At the the RPA on a reaction (on r²SCAN's orbitals) level, tetragonal PtRh3Mn4 (space group P4/mmm) shows a reaction energy for release of solid Mn (RPA) of 0.77 eV per Mn atom.
At the the RPA on a reaction (on r²SCAN's orbitals) level, Mn2RhIr (space group Cmmm) (reaction: release_Mn) shows a reaction energy for release of solid Mn (RPA) of 0.74 eV per Mn atom.
According to the RPA on a reaction (on r²SCAN's orbitals), tetragonal PtRhMn2 (space group I4/mmm) (reaction: release_Mn) has a reaction energy for release of solid Mn (RPA) of 0.75 eV per Mn atom.